Computed values

HSE06 predicts that trigonal Zr₃N₂S₂Cl₂ (P3̄m1, no. 164) has a computed smallest direct gap of 2.59 eV. r²SCAN+U predicts that orthorhombic VAlO₄ (Imma, no. 74) (without spin polarization) has a computed smallest direct gap of 1.58 eV. HSE06 gives BaReO3N (Pnma) a computed smallest direct gap of 4.80 eV, a computed SOC-corrected band gap of 4.77 eV, a D_calc of 6.10 g/cm³ and an E_compound − E_competing phases of 17 meV/atom. HSE06 gives orthorhombic NbBiK₂O₆ (Ima2, no. 46) a computed smallest direct gap of 0.91 eV. Experiment gives Bi2Te3 (R-3m) a smallest direct gap of 0.18 eV. HSE06 gives trigonal Bi₂Te₃ (P3̄m1, no. 164) a computed smallest direct gap of 0.87 eV. HSE06 predicts that tetragonal TiHfPb₂O₆ (P4mm, no. 99) has a computed smallest direct gap of 3.93 eV, a D_calc of 9.00 g/cm³ and an E_compound − E_competing phases of 26 meV/atom. r²SCAN+rVV10 predicts that monoclinic MnLiF₄ (P2/c, no. 13) has a computed smallest direct gap of 1.78 eV. HSE06 gives TbNbO4 (I41/amd) (remark: 4f levels left out) a computed smallest direct gap of 5.79 eV.